Computed values

Compound	Space group	Case	Method	Remark	Result
CoNi	I41/amd	Ir substituting for Co, 1 in 16	r2SCAN+rVV10	-	density of electronic states g(E) within roughly 0.4 eV on either side of the Fermi level 0.823 states/eV per atom; degree of spin polarisation around EF -65.01 %; M_tot per cell 39.96 μB; maximum atom-resolved spin moment 1.998 μB
Ru₄TaHf₃	P4/mmm, no. 123	-	r2SCAN	-	unit-cell edge length a 3.210 Å; unit cell dimension c 12.83 Å
Hf2Zr3MoN6	P31m	-	v2-sregTM	-	density of electronic states g(E) within roughly 0.4 eV on either side of the Fermi level 0.366 states/eV per atom
alpha-cristobalite SiO₂	P4₁2₁2, no. 92	neutral Si interstitial, 24-atom simulation cell	PBEsol	-	optical reflectivity at a wavelength of 589 nm 6.443 %; refractive index at 589 nm 1.680; imaginary part of the refractive index at 589 nm 0.000; refractive index at 193 nm 1.730; imaginary part of the refractive index at 193 nm 0.263
CoIrF6	R-3	neutral Co-on-Ir antisite, 32-atom cell	r2SCAN	-	density of electronic states g(E) within roughly 0.4 eV on either side of the Fermi level 0.439 states/eV per atom; degree of spin polarisation around EF -79.78 %; M_tot per cell 20 μB; maximum atom-resolved spin moment 3.029 μB
Zn₂Hg₂CdSe₅	R3m, no. 160	-	PET-MAD-S 1.6 (machine-learned potential)	-	volume 27 Å³/atom
hexagonal CrSi₂	-	vanadium dopant on a Cr site, 1-in-9 replacement	r2SCAN+rVV10	-	substitution energy -0.5 eV
Rh₅La₂B₄	Fmmm, no. 69	Co dopant on a Rh site (site 1 of 3), 1-in-15 replacement	PBEsol	-	density of electronic states g(E) within roughly 0.4 eV on either side of the Fermi level 0.362 states/eV per atom
Hf2NiGe2	C2/m	(001) surface, 8.5 Å film	HSE06	doubtful: it includes the strain energy of another functional's geometry	surface energy per unit area 2.0 J/m^2
Al5P3As2	Cm	-	PBEsol+D3(BJ)	-	directionally averaged hole effective mass (harmonic mean) 0.337 m_e
InAgNi₄	F-43m, no. 216	neutral In-site vacancy, 24-atom simulation cell	SOGGA	not the ground state; doubtful	density of electronic states g(E) within roughly 0.4 eV on either side of the Fermi level 1.156 states/eV per atom
Sn₃AuPt₄La₂	P-4m2, no. 115	-	PBEsol	-	unit-cell edge length a 4.239 Å; unit cell dimension c 12.01 Å
Ni₄PtNb	F-43m, no. 216	-	SevenNet-0 (machine-learned potential)	-	GH 63.86 GPa; Hill Young's modulus EH 174.3 GPa; elastic modulus C11 281.1 GPa; elastic modulus C12 182.8 GPa; elastic modulus C44 76.08 GPa; ω_max(Γ) of the simulation cell 384.5 cm-1
InPS₂Se₂	P1, no. 1	-	HSE06	-	calculated maximum gap around the Fermi energy 2.971 eV; calculated gap between the highest occupied and lowest unoccupied levels 2.971 eV
Cd4HgS4Te	Imm2	-	PET-OMat-S (machine-learned potential)	-	compression modulus 48 GPa
Ni₂CoVSi₅(100) surface	Imm2, no. 44	3.8 Å thin film	vdW-DF3-opt2	-	work function φ 4.7 eV
MnIr2Co	P4/mmm	neutral N interstitial, 32-atom cell	LDA	doubtful	density of electronic states g(E) within roughly 0.4 eV on either side of the Fermi level 1.206 states/eV per atom; degree of spin polarisation around EF 37.06 %; M_tot per cell 16.8 μB; maximum atom-resolved spin moment 2.677 μB
AlMn₂W	Fm-3m, no. 225	-	r2SCAN	-	calculated band gap 0.0 eV
Ga₆As₃P₂Sb	Cm, no. 8	-	GFN1-xTB (tight binding)	-	volume 25 Å³/atom
Tl₂HSBr(100) surface	P2₁/m, no. 11	6.0 Å thin film	r2SCAN+rVV10+SOC	doubtful: it includes the strain energy of another functional's geometry	surface energy per unit area 0.2 J/m^2
CrW₄V₅(110) surface	P4/mmm, no. 123	6.4 Å thin film	r2SCAN	-	work function φ 4.9 eV
TiCuO₃	P-1, no. 2	-	r2SCAN+rVV10	doubtful	calculated maximum gap around the Fermi energy 0.958 eV; calculated gap between the highest occupied and lowest unoccupied levels 0.958 eV
InY₃La₁₂	P4/mmm, no. 123	neutral In interstitial, vs. pure elements, 32 atoms/cell	PET-OMat-S (machine-learned potential)	-	formation energy E_f 0.6 eV
BiIn₂IrO₈(010) surface	Cmmm, no. 65	3.5 Å thin film	r2SCAN	not the ground state	ionization energy 5.8 eV